Simulation summary

Within r2SCAN, Y2InGa [P4/mmm] is found to have a volume-specific absorption cross-section σ_abs/V of a small sphere in H₂O (400–700 nm) of 14 μm²/μm³ and a volume-specific absorption cross-section σ_abs/V of a small sphere in H₂O (700–1350 nm) of 5.5 μm²/μm³. Within r2SCAN, Pt2HfMg [Cmcm] is found to have a volume-specific absorption cross-section σ_abs/V of a small sphere in H₂O (400–700 nm) of 28 μm²/μm³ and a volume-specific absorption cross-section σ_abs/V of a small sphere in H₂O (700–1350 nm) of 4.3 μm²/μm³. Within r2SCAN, Al2Pd2Y [P4/nmm] is found to have a volume-specific absorption cross-section σ_abs/V of a small sphere in H₂O (400–700 nm) of 36 μm²/μm³ and a volume-specific absorption cross-section σ_abs/V of a small sphere in H₂O (700–1350 nm) of 4.4 μm²/μm³. YMg2Pt3 [P4/mmm] was studied in r2SCAN, where its volume-specific absorption cross-section σ_abs/V of a small sphere in H₂O (400–700 nm) equals 25 μm²/μm³ and its volume-specific absorption cross-section σ_abs/V of a small sphere in H₂O (700–1350 nm) equals 4.4 μm²/μm³. Within r2SCAN, VBiAgO5 [C2/c] is found to have a volume-specific absorption cross-section σ_abs/V of a small sphere in H₂O (400–700 nm) of 6.0 μm²/μm³ and a volume-specific absorption cross-section σ_abs/V of a small sphere in H₂O (700–1350 nm) of 10 μm²/μm³. Mn2TaZr [P4/mmm] was studied in r2SCAN, where its volume-specific absorption cross-section σ_abs/V of a small sphere in H₂O (400–700 nm) equals 8.2 μm²/μm³ and its volume-specific absorption cross-section σ_abs/V of a small sphere in H₂O (700–1350 nm) equals 5.4 μm²/μm³. Within r2SCAN, Cu4Ta5Si4 [I4/m] is found to have a volume-specific absorption cross-section σ_abs/V of a small sphere in H₂O (400–700 nm) of 13 μm²/μm³ and a volume-specific absorption cross-section σ_abs/V of a small sphere in H₂O (700–1350 nm) of 4.3 μm²/μm³. Mg2ZrIn4Sn [I4/mmm] was studied in r2SCAN, where its volume-specific absorption cross-section σ_abs/V of a small sphere in H₂O (400–700 nm) equals 9.7 μm²/μm³ and its volume-specific absorption cross-section σ_abs/V of a small sphere in H₂O (700–1350 nm) equals 2.9 μm²/μm³. Within r2SCAN, ZnY2Si3 [Imm2] is found to have a volume-specific absorption cross-section σ_abs/V of a small sphere in H₂O (400–700 nm) of 15 μm²/μm³ and a volume-specific absorption cross-section σ_abs/V of a small sphere in H₂O (700–1350 nm) of 4.5 μm²/μm³. RhCa2 [I4/mmm] was studied in r²SCAN+rVV10, where its volume-specific absorption cross-section σ_abs/V of a small sphere in H₂O (400–700 nm) equals 42 μm²/μm³ and its volume-specific absorption cross-section σ_abs/V of a small sphere in H₂O (700–1350 nm) equals 8.3 μm²/μm³. CoGa2 [I4/mmm] was studied in r2SCAN, where its volume-specific absorption cross-section σ_abs/V of a small sphere in H₂O (400–700 nm) equals 17 μm²/μm³ and its volume-specific absorption cross-section σ_abs/V of a small sphere in H₂O (700–1350 nm) equals 5.3 μm²/μm³. Within r2SCAN, SrY2InO [P4/mmm] is found to have a volume-specific absorption cross-section σ_abs/V of a small sphere in H₂O (400–700 nm) of 22 μm²/μm³ and a volume-specific absorption cross-section σ_abs/V of a small sphere in H₂O (700–1350 nm) of 3.8 μm²/μm³. Within r2SCAN, Al6AuDy2Si4 [R-3m] is found to have a volume-specific absorption cross-section σ_abs/V of a small sphere in H₂O (400–700 nm) of 12 μm²/μm³ and a volume-specific absorption cross-section σ_abs/V of a small sphere in H₂O (700–1350 nm) of 6.2 μm²/μm³. Within r2SCAN, SnTi4C2Sb [P-6m2] is found to have a volume-specific absorption cross-section σ_abs/V of a small sphere in H₂O (400–700 nm) of 15 μm²/μm³ and a volume-specific absorption cross-section σ_abs/V of a small sphere in H₂O (700–1350 nm) of 6.2 μm²/μm³. In7Mg3 [C2/m] was studied in r2SCAN, where its volume-specific absorption cross-section σ_abs/V of a small sphere in H₂O (400–700 nm) equals 3.8 μm²/μm³ and its volume-specific absorption cross-section σ_abs/V of a small sphere in H₂O (700–1350 nm) equals 1.0 μm²/μm³. NiLa2B10 [Pbam] was studied in r2SCAN, where its volume-specific absorption cross-section σ_abs/V of a small sphere in H₂O (400–700 nm) equals 17 μm²/μm³ and its volume-specific absorption cross-section σ_abs/V of a small sphere in H₂O (700–1350 nm) equals 8.0 μm²/μm³. Within r2SCAN, InMgHo [P-62m] is found to have a volume-specific absorption cross-section σ_abs/V of a small sphere in H₂O (400–700 nm) of 15 μm²/μm³ and a volume-specific absorption cross-section σ_abs/V of a small sphere in H₂O (700–1350 nm) of 3.3 μm²/μm³. Within r2SCAN, PdRhNb14 [Cmmm] is found to have a volume-specific absorption cross-section σ_abs/V of a small sphere in H₂O (400–700 nm) of 13 μm²/μm³ and a volume-specific absorption cross-section σ_abs/V of a small sphere in H₂O (700–1350 nm) of 3.0 μm²/μm³. Within r2SCAN, PtMg3N [Pm-3m] is found to have a volume-specific absorption cross-section σ_abs/V of a small sphere in H₂O (400–700 nm) of 15 μm²/μm³ and a volume-specific absorption cross-section σ_abs/V of a small sphere in H₂O (700–1350 nm) of 14 μm²/μm³. La5PtTe4 [I4/mmm] was studied in r²SCAN+rVV10, where its volume-specific absorption cross-section σ_abs/V of a small sphere in H₂O (400–700 nm) equals 11 μm²/μm³ and its volume-specific absorption cross-section σ_abs/V of a small sphere in H₂O (700–1350 nm) equals 18 μm²/μm³. Cr2Mo [Fd-3m] was studied in r2SCAN, where its volume-specific absorption cross-section σ_abs/V of a small sphere in H₂O (400–700 nm) equals 8.0 μm²/μm³ and its volume-specific absorption cross-section σ_abs/V of a small sphere in H₂O (700–1350 nm) equals 3.0 μm²/μm³. Within r2SCAN, AlZn2MgLa4 [R-3m] is found to have a volume-specific absorption cross-section σ_abs/V of a small sphere in H₂O (400–700 nm) of 17 μm²/μm³ and a volume-specific absorption cross-section σ_abs/V of a small sphere in H₂O (700–1350 nm) of 4.5 μm²/μm³. Mg4Ir2AlSi [P-6m2] was studied in r2SCAN, where its volume-specific absorption cross-section σ_abs/V of a small sphere in H₂O (400–700 nm) equals 14 μm²/μm³ and its volume-specific absorption cross-section σ_abs/V of a small sphere in H₂O (700–1350 nm) equals 5.8 μm²/μm³. Within r2SCAN, Zn4Au4Ag [I4/m] is found to have a volume-specific absorption cross-section σ_abs/V of a small sphere in H₂O (400–700 nm) of 17 μm²/μm³ and a volume-specific absorption cross-section σ_abs/V of a small sphere in H₂O (700–1350 nm) of 1.7 μm²/μm³.